First-principles data

Compound	Space group	Case	Method	Remark	Defect formation energy [eV]
C	Fmmm	neutral C interstitial, 24-atom cell, from the pure elements	rev-vdW-DF2	-	7.17
ScGaAl2P4	P4/mmm	neutral P vacancy (next to 4 Al, 1 Ga and 1 Sc), under +3% of biaxial strain in the (001) plane, 32-atom cell, from the pure elements	PBE	doubtful: it includes the strain energy of another functional's geometry	0.97
2H epsilon-gallium selenide	-	neutral vacancy on the Se sublattice (site 1 of 2), 32-atom host supercell, Ga-rich regime	MACE-MPA-0+D3(BJ) (machine-learned potential)	-	1.67
GeSi3O8	P-4	neutral Si vacancy (site 1 of 2), 24-atom cell, from the pure elements	PBEsol	-	15.61
AlIn2ScO6	R3, #146	neutral vacancy on the In sublattice (site 1 of 2), 40-atom supercell, elemental reference states	r2SCAN	doubtful: it includes the strain energy of another functional's geometry	8.62
CrMo3N4	P-6m2, #187	neutral vacancy on the Mo sublattice (site 2 of 2), 32-atom supercell, elemental reference states	MACE-MPA-0 (machine-learned potential)	-	1.04
NbScC2	R-3m, #166	neutral vacancy on the Nb sublattice, biaxially strained by -0.5% in the (0001) plane ({111} in cubic notation), cell of 28 atoms, elemental reference states	PBE	-	9.06
WTaS2Se2	P-6m2, #187	neutral vacancy on the Ta sublattice, 24-atom supercell, elemental reference states	PBE+D3(BJ)	-	3.66
HgCd5S6	P3m1, #156	neutral vacancy on the S sublattice (site 2 of 6), 36-atom supercell, elemental reference states	PBEsol	-	2.76
ordered GaAs0.5Sb0.5	P3m1, #156	neutral Cu interstitial, 36-atom supercell, elemental reference states	PET-OMat-S (machine-learned potential)	-	1.03
barium hexafluoroplumbate	R-3m, #166	neutral Pb interstitial, +1.6% biaxial (0001) strain, 24-atom supercell, elemental reference states	LAK	doubtful: it includes the strain energy of another functional's geometry	-3.04
ordered Sn0.125Si0.375Ge0.5	Pmm2, #25	neutral vacancy on the Si sublattice (site 2 of 2), 32-atom supercell, elemental reference states	PBEsol	-	2.31
TaNbAl6	C2/m	neutral Ta-on-Al antisite (next to 8 Al, 1 Nb and 3 Ta), 24-atom cell, from the pure elements	PET-OMat-S (machine-learned potential)	-	1.28
Al3Ag	Cmmm, #65	neutral antisite Ag on the Al sublattice (next to 4 Ag and 8 Al), 32-atom host supercell, Ag-rich regime	SCAN	doubtful: it includes the strain energy of another functional's geometry	-0.22
YCaNa3Se4	P-43m, #215	neutral antisite Ca on the Y sublattice, 36-atom supercell, elemental reference states	PBEsol	doubtful: it includes the strain energy of another functional's geometry	1.55
GeSSe	P3m1	neutral Se-on-S antisite (site 1 of 2), 24-atom cell, from the pure elements	LDA	doubtful: it includes the strain energy of another functional's geometry	0.22